Calculated properties

nonpolar Pbcn phase of Hf₀.₅Zr₀.₅O₂ with 6.25% cation-site La and 3.12% anion-site Cl substitution, fully relaxed Hf₁₅Zr₁₅La₂O₆₂Cl₂ supercell, one special quasi-random structure | r2SCAN+rVV10 | effective coordination number of La: 6.8 | mean bond length of La: 2.436 Å | effective coordination number of Hf: 5.9 | mean bond length of Hf: 2.103 Å | effective coordination number of Zr: 5.6 | mean bond length of Zr: 2.096 Å
TiN (titanium(III) nitride) (space group Fm3̄m), free-standing (100) slab, 1.06 nm thick,, slab of 5 atomic layers, ordered Cl adlayer (5.6 atoms/nm²) on the top surface | PBEsol on rescaled r2SCAN geometries | density of states at the Fermi level (per atom of the conductor): 0.460 states/(eV atom)
silicon substituted for carbon near the interface of SiO₂ with the (112̄0) face of 4H-SiC, 2.0 Å inside the 4H-SiC as measured from interface 1, site with 4 bonds to Si | HSE06 (remark: one site in one model) | net spin moment (charge state 0): 0.00 μB | length of the Si atom's shortest bond, to C (charge state 0): 2.048 Å | intrinsic atomic orbital (IAO) charge of the Si atom (charge state 0): 0.08 e
crystalline BP (F-43m) containing 6.25 Sn_B impurities per hundred B sites (2.7×10²¹ cm⁻³), periodically doped with neutral impurities, r2SCAN cell parameters from before doping, excluding SOC | LAK on r2SCAN geometries (remark: not checked against measurements) | shift of the valence band edge on doping (aligned at the host's cores): 0.099 eV | spectral weight kept by the valence band edge: 88 % | share of the valence band edge on Sn: 7.4 % | shift of the conduction band edge on doping (aligned at the host's cores): -0.235 eV | spectral weight kept by the conduction band edge: 86 % | share of the conduction band edge on Sn: 10 %
ZnO (zinc monoxide), copper-sulfur pair (Cu_Zn–S_O), charge +2, C1 symmetry, local vibrational mode: the 3rd highest of 3 found about its light atoms, mostly of atoms other than the defect's S, in a phonon gap | r²SCAN | share of the mode's kinetic energy (on an O 1.66 Å from the defect's S): 0.60 | share of the mode's kinetic energy (on a nearby Zn, the higher in share of 2 such): 0.10 | share of the mode's kinetic energy (on the defect's S): 0.09 | share of the mode's kinetic energy (on a nearby Zn, the lower in share of 2 such): 0.07 | share of the mode's kinetic energy (on a Cu 2.16 Å from the defect's S): 0.04
CoCp(CO)2 adsorbed on bare NiSi(010), in the setting Pnma, whose b is the shortest axis, associative (non-dissociative) adsorption at 0.89 nm⁻² | r2SCAN+rVV10 (remark: partly dissociated, with a bond stretched by over 18%; the thin slab distorts; the surface is metastable, as it has a lower form) | net Bader charge on the adsorbate: -2.11 e | work function change on adsorption: -0.18 eV
substitutional Mo on the Si site near the interface of amorphous SiO₂ on monolayer MoS₂, distance to interface 2 = 5.3 Å, in a-SiO₂, O coordination number 4 | HSE06+D3(BJ) (remark: one site in one model; this method missed its lab check; includes rebonding) | vertical level above valence band of monolayer MoS2 (charge +1 to 0): 1.83 eV | relaxation energy after the vertical transition (charge +1 to 0): 1.13 eV | vertical level above valence band of monolayer MoS2 (charge 0 to +1): 0.02 eV | relaxation energy after the vertical transition (charge 0 to +1): 0.67 eV | mass-weighted displacement ΔQ between the charge states (+1/0): 7.9 amu^½ Å
SiOₓ (amorphous, x = 1.75, cell formula Si₄₀O₇₀), reaction Si-O + H2 → Si-H + H-O of one molecule with one Si-O bond, on average for 3 bonds taken as representative | r2SCAN on r2SCAN+rVV10 geometries (remark: barely checked against measurements; the glass is a bond-switching model; probably about 0.2 eV too low, to judge by coupled cluster on molecules) | transition-state energy (relative to the free gas and the empty glass): 2.86 eV | activation barrier (from the molecule's lowest state beside the bond): 2.71 eV
(111) face of germanium with one hydrogen atom chemisorbed on each outermost atom, band of the Ge-H stretch of GeH bonded to three Ge (5 modes per cell) at the reacting site before the step Ge-H* + SiMe3(NMe2) → Ge-SiMe3* + HNMe2, 1.2 nm² surface cell | r2SCAN+rVV10 | mean length of the stretching bonds: 1.545 Å | Cartesian force constant between the bond's two atoms (along the bond): 14.8 eV/Å²
ZnSe (zinc monoselenide), copper replacing zinc (Cu_Zn), overall spin moment 1 μB when the defect charge is 0, 0 μB when it is -1 | DD-r2SCAN (remark: such values missed their lab check) | vertical emission energy if radiative (electron capture at charge 0): 1.74 eV | vertical photoionization energy (electron release from charge -1): 2.14 eV | vertical emission energy if radiative (hole capture at charge -1): 0.67 eV | vertical photoionization energy (hole release from charge 0): 1.07 eV
gas-phase ligand substitution of PtF₆ with SiH₃N(CH₃)₂, giving Pt(N(CH₃)₂)F₅ and releasing SiH₃F | ωB97X-D3(BJ) (remark: spin-contaminated; a species has a lower, rearranged form) | reaction entropy at 298 K and 1 bar: -14.0 J/(mol K) | zero-point contribution to the reaction enthalpy: -4.4 kJ/mol
Ge monovacancy near the interface between HfO₂ and Ge(001), in Ge, 1.8 Å from interface 1 (upper Ge(001) face in contact with HfO₂), site coordinated by 4 Ge | HISS (remark: one site in one model; the defect moves or rebonds away from this site; includes a wider rearrangement of the stack; not converged with the cell's size; the same calculation in HSE06 missed its lab check) | effective correlation energy U (charge +2): 1.14 eV | effective correlation energy U (charge +1): 0.98 eV
ordered Hf₀.₅Zr₀.₅O₂ (space group Pc), lanthanum-hydrogen pair (La_Zr–Hᵢ), polar orthorhombic phase, Hf and Zr in alternate (001) planes, charge -2, atom: Hf with 7 O at 2.01 to 2.26 Å and 1 H at 2.04 Å, 2.0 Å from the defect | PBEsol ΔSCF on r2SCAN geometries (remark: such values missed their lab check, which had only other elements; the frozen core may make Hf's shifts 10 to 20% too large) | core-level Hf 4f binding-energy shift (relative to the perfect crystal): -0.53 eV
aqueous conversion of [Sc(C2H5O7P2)(H2O)4] (pentagonal bipyramidal, singlet, ligand bound by 3 phosphoryl O, protonated at alcohol O and phosphoryl O) to [Sc(C2H6O7P2)(OH)(H2O)3] (octahedral, singlet, ligand bound by 2 phosphoryl O, protonated at alcohol O and phosphoryl O ×2), balanced by liquid water; ligand, in any protonation state: 1-hydroxyethane-1,1-diphosphonate | r2SCAN-D4/SMD//B3LYP-D4 with no outer waters (remark: not checked against measurements) | standard Gibbs energy change at 25 °C: 8.2 kJ/mol
hydroxylated α-cristobalite SiO₂(101) (single silanols, 4.9 OH/nm²), Ga atom (in C12H31GaN3; bonded to 3 N, and to O of the surface) of reacted Ga(NEt2)3 (turned into C12H31GaN3 (with H from the slab, on O)), surface coverage 0.61 nm⁻² | r2SCAN+rVV10 (remark: other products may be lower) | shortest bond length Ga-N: 1.84 Å | longest bond length Ga-N: 2.10 Å | bond length Ga-O (to the surface): 1.84 Å | height above the adsorbate-free surface's top heavy atom: 1.7 Å
amorphous 1:2:1 indium-gallium-zinc oxide, In atom (with a share of the trapped electrons; neighbours O at 2.13, 2.16, 2.16 and 2.58 Å; nearest metal Zn at 2.59 Å; 2.55 Å from the defect) at an O vacancy holding one H (charge -1; as H on metal; the missing O was bonded to 1 In, 1 Ga and 1 Zn; nearest metals Ga at 1.8 Å, Zn at 2.1 Å, In at 2.6 Å, Zn at 3.0 Å and Ga at 3.2 Å) | r2SCAN ΔSCF (remark: not checked against measurements; a learned potential made the glass; it may ionize in a larger cell; metals trap two of the electrons, and in HSE06 such forms are almost never as stable as charge +1; without the cell's charged background, about 0.2 eV higher per unit of positive charge) | core-level In 3d binding-energy shift (relative to its element's mean in the defect-free film): -0.81 eV
Mn substituting for Ni at the coincidence interface of NiAl(110) with Ta-terminated WC-type TaN(0001), one solute atom per 1.51 nm², matched at 13:20 surface cells, rotated by 16.1°, TaN strained by 1.5% and -0.6% | RPBE (remark: the same calculation in r2SCAN missed its lab check; an idealized interface, with no sites tried inside the TaN; the conductor would break within itself first) | Rice-Wang change in the work of separation per solute atom (negative if embrittling) (solute on the NiAl fracture surface): 0.22 eV
a-InGaZnO₄ obtained at a quenching rate of 3 K ps⁻¹, In atom (with a share of the trapped electrons; neighbours O at 2.26, 2.32, 2.33 and 2.51 Å; nearest metal Zn at 2.93 Å; 1.63 Å from the defect) at an O vacancy (charge 0; the missing O was bonded to 1 In, 1 Ga and 1 Zn; nearest metals Zn at 1.5 Å, In at 1.6 Å, Ga at 2.6 Å, Ga at 3.3 Å and In at 3.7 Å) | r²SCAN (remark: such values missed their lab check, which had only other elements; a learned potential made the glass) | quadrupole coupling C_Q of ¹¹⁵In: -245 MHz | field-gradient asymmetry η: 0.32
GaAs (gallium monoarsenide), gallium-nitrogen pair (Ga_As–N_As), charge +1, spin 1/2, about C1 symmetry, nucleus: N with 4 Ga at 2.03 to 2.07 Å, part of the defect, 3.99 Å from the atom with the most spin | HSE06 | principal ¹⁴N hyperfine value (smallest in size): 0.02 MHz | principal ¹⁴N hyperfine value (middle in size): -0.76 MHz | principal ¹⁴N hyperfine value (largest in size): -1.01 MHz | core-polarization part of the isotropic ¹⁴N hyperfine coupling: -0.12 MHz
grain-boundary diffusion of N along the (101̄1)[12̄10] symmetric tilt boundary of hcp Ti | r²SCAN (remark: this method missed its lab check) | migration barrier of the interstitial N (along [1-210]): 2.17 eV | migration barrier of the interstitial N (along [10-1-2]): 2.49 eV
indium gallium oxide (amorphous, 1 In per 2 Ga), Ga atom (neighbours O at 1.86, 1.91, 1.98, 2.00 and 2.14 Å; nearest metal Ga at 2.81 Å; 3.72 Å from the defect) at an O vacancy (charge +2; the missing O was bonded to 1 In and 2 Ga; nearest metals Ga at 1.8 Å, In at 2.1 Å, Ga at 2.6 Å, Ga at 3.2 Å and In at 3.3 Å) | r2SCAN ΔSCF (remark: not checked against measurements; a learned potential made the glass; includes a lasting rearrangement of the glass; without the cell's charged background, about 0.2 eV higher per unit of positive charge) | core-level Ga 2p binding-energy shift (relative to its element's mean in the defect-free film): 0.68 eV
clean (111) surface of aluminum, Cl atom (bonded to Mo) of intact adsorbed MoCl5, surface coverage 0.91 nm⁻² | r2SCAN+rVV10 (remark: may be in another magnetic state) | bond length Cl-Mo: 2.33 Å | height above the adsorbate-free surface's top heavy atom: 4.9 Å
AlN (aluminium nitride), silicon-zinc pair (Si_Al–Zn_Al), charge +1, spin 1/2, about C1 symmetry, nucleus: Al with 4 N at 1.87 to 1.91 Å, 1.91 Å from the atom with the most spin | HSE06 | quadrupole coupling eQVzz/h of ²⁷Al: 5.13 MHz | field-gradient asymmetry η: 0.51 | net spin on the atom (in its Voronoi cell): -0.003 electrons | net s spin on the atom (in its PAW sphere): -0.003 electrons | net p spin on the atom (in its PAW sphere): -0.004 electrons | net d spin on the atom (in its PAW sphere): 0.003 electrons
clean (110) surface of molybdenum, Si atom (bonded to O and 3 C) of intact adsorbed SiMe3(OH), surface coverage 0.89 nm⁻² | RPBE ΔSCF on r2SCAN+rVV10 geometries (remark: its lab check passed, but had no case like this; the hole is probably overscreened in this small cell) | core-level Si 2p3/2 binding energy (from the Fermi level, calibrated to one measured line): 101.59 eV
fluorinated (1̄11) face of monoclinic-phase HfO₂ carrying 18.3 fluorine atoms per square nanometer, F atom (bonded to C; one of 3 alike) of intact adsorbed CF3COOH, surface coverage 0.76 nm⁻² | r2SCAN ΔSCF on r2SCAN+rVV10 geometries (remark: its lab check passed, but had no case like this; the surface is metastable, as it has a lower form; a bond of the surface opens) | core-level F 1s binding energy (from the vacuum level of the adsorbate-free surface, calibrated to one measured line): 694.49 eV
HfSiO₄ (hafnium(IV) silicate) (space group I4₁/amd), phosphorus-yttrium pair (P_Si–Y_Hf), lowest-energy structure taken separately for each charge | HSE06 (remark: not checked against measurements) | relaxation volume (charge +1, Fermi level at the valence band top): 8.0 Å³ | relaxation volume (charge +1, Fermi level at the conduction band bottom): 11.9 Å³
hydroxylated anatase TiO2(001), with 4.7 terminal OH per nm², F atom (bonded to Mo; F-Mo 1.84 Å; one of 2 alike) of intact adsorbed MoF6, coverage 0.78 per nm² | HSE06 ΔSCF on r2SCAN+rVV10 geometries (remark: not checked against measurements; the real surface's full reconstruction is left out; at best metastable, as a reacted form is lower; less sure, as electrons probably drifted into a level that the hole pulls down) | core-level F 1s binding-energy shift (relative to F bonded to Mo in gaseous MoF6): -2.60 eV
normal spinel magnesium aluminium oxide, potassium replacing magnesium (K_Mg) | HSE06 (remark: a charge may not be stable; a further charge may be stable; not checked against measurements) | highest stable charge: 3 e
bulk LaCl3 (space group P63/m), etch reaction LaCl3(s) + 2 CF3COOH(g) → LaCl(CF3COO)2(g) + 2 HCl(g) | RPBE//r2SCAN+rVV10 (remark: only r2SCAN+rVV10 has a lab check's verdict) | overall reaction energy per atom removed: 1.28 eV
indium zinc oxide (amorphous, 5 In per 1 Zn), H atom (of a hydroxyl; nearest O at 0.984 and 1.82 Å; its O has In at 2.19 Å (which has 5 O), In at 2.22 Å (6 O), In at 2.44 Å (6 O)) at interstitial H (charge -1; as a hydroxyl; nearest metals In at 2.5 Å, In at 2.6 Å, In at 2.6 Å, In at 2.8 Å and In at 2.9 Å) | r²SCAN (remark: such values missed their lab check, which had only other elements; a learned potential made the glass; it may ionize in a larger cell; metals trap two of the electrons, and in HSE06 such forms are almost never as stable as charge +1) | quadrupole coupling C_Q of ²H: 0.239 MHz | field-gradient asymmetry η: 0.07
Ca/Sn co-doped rocksalt GaN with 12.5% Ca and 12.5% Sn on the cation sites, fully relaxed Ga₃₆Ca₆Sn₆N₄₈ supercell, one special quasi-random structure | r2SCAN+rVV10 (remark: not checked against measurements) | lattice constant a: 4.426 Å
Si (elemental silicon), carbon-zinc pair (C_Si–Zn_Si), lowest-energy structure taken separately for each charge | HSE06 (remark: the spin is unsure) | transition level above valence band (0/-1): 0.35 eV | pressure coefficient of the transition level's height above the valence band (0/-1): -7 meV/GPa | pressure coefficient of the transition level's depth below the conduction band (0/-1): -10 meV/GPa